Calculated properties

Calculations on Sn on the Ga site (SnGa) in Sc$_{2}$Ir$_{3}$Ga in P$\bar{3}$m1, #164 (1 in 6) with HSE06 yield a substitution energy of 0.93 eV.
With r²SCAN, we obtain for Al$_{2}$BP$_{2}$As in P3m1, #156 a calculated min. direct gap of 1.500 eV.
With LDA, we obtain for Mn on the Si site (MnSi) in Si$_{2}$CN$_{4}$ in Aea2, #41 (12.5% Mn) a net magnetic moment of the simulation cell (spin only) of 3 μ_B and a maximum site-projected spin moment of 2.468 μ_B.
Calculations on BaSrHf2O6 in Pm with LDA yield a volume of 19.2 Å^3/atom.
With LDA, we obtain for a sheet of In2GaTeSe2 in Cm (2 layers) a calculated E$_{g}$ of 0.86 eV.
Calculations on the (010) surface of AgGaSTe in Cc, #9 (12.7 Å film) with HSE06 yield a calculated min. direct gap of 2.165 eV.
With PET-OMat-S (machine-learned potential), we obtain for the (010) surface of NiCo2Se4 in C2/m (7.1 Å film) a specific surface energy of 0.58 J/m^2.
Calculations on the (10$\bar{1}$1) surface of Ta$_{2}$W in P$\bar{3}$m1, #164 (9.2 Å film) with HISS yield a vacuum work function of 3.35 eV.
Calculations on the (100) surface of Sc4Ga2O in I4/mmm (6.3 Å film) with r²SCAN yield a specific surface energy of 1.45 J/m^2.
With PBEsol, we obtain for the (11$\bar{2}$0) surface of Y$_{2}$PTe in P6$_{3}$/mmc, #194 (8.1 Å film) a DOS within ~0.2 eV of E$_{F}$ of 0.496 states/eV per atom.
With r²SCAN, we obtain for Pb on the Mg site (PbMg) in Ba$_{2}$SrMg in P4/mmm, #123 (1 in 8) a lattice parameter along the a axis of 4.379 Å, a cell parameter along the c axis of 10.84 Å, a mean dopant–neighbour distance over the 8 closest atoms of 3.662 Å and a volume change per atom of -0.279 %.
Calculations on the (11-20) surface of Ag5Cu2 in R-3m (5.6 Å film) with AM05 yield a DOS within ~0.2 eV of E$_{F}$ of 0.344 states/eV per atom.